First-principles data

compound	space group	method	result
MnCo3P4	Pm	r2SCAN meta-GGA	elastic stiffness constant C46 -1.1 GPa
BaGa2SiS6	P1	r2SCAN meta-GGA	elastic stiffness constant C44 23.4 GPa; elastic stiffness constant C55 11.5 GPa; elastic stiffness constant C66 20.6 GPa; elastic stiffness constant C14 4.8 GPa; elastic stiffness constant C15 0.1 GPa; elastic stiffness constant C16 3.8 GPa
orthorhombic Cu5AgAu6	Immm	r2SCAN meta-GGA	elastic stiffness constant C44 60.1 GPa; elastic stiffness constant C55 17.9 GPa; elastic stiffness constant C66 60.7 GPa
orthorhombic SmNiSi3	Cmmm	r2SCAN meta-GGA	elastic stiffness constant C11 243 GPa; elastic stiffness constant C12 70.5 GPa; elastic stiffness constant C13 53.8 GPa; elastic stiffness constant C22 307 GPa; elastic stiffness constant C23 65.3 GPa; elastic stiffness constant C33 214 GPa
rhombohedral BaSrRhCu	R3m	r²SCAN+rVV10	elastic stiffness constant C11 68.5 GPa; elastic stiffness constant C12 30.0 GPa; elastic stiffness constant C13 7.2 GPa; elastic stiffness constant C33 32.5 GPa; elastic stiffness constant C44 3.1 GPa; elastic stiffness constant C14 1.2 GPa
triclinic C14H9Cu2N5S2	P-1	r²SCAN+rVV10	elastic stiffness constant C44 9.3 GPa; elastic stiffness constant C55 10.8 GPa; elastic stiffness constant C66 14.2 GPa; elastic stiffness constant C14 -2.7 GPa; elastic stiffness constant C15 -10.0 GPa; elastic stiffness constant C16 5.4 GPa
tetragonal BaMgAu	P4/nmm	r2SCAN meta-GGA	elastic stiffness constant C11 49.9 GPa; elastic stiffness constant C12 20.8 GPa; elastic stiffness constant C13 17.7 GPa; elastic stiffness constant C33 13.2 GPa; elastic stiffness constant C44 13.7 GPa; elastic stiffness constant C66 11.3 GPa
triclinic C10H12Cl2CuN4O2	P-1	r²SCAN+rVV10	elastic stiffness constant C45 3.1 GPa; elastic stiffness constant C46 1.7 GPa; elastic stiffness constant C56 0.7 GPa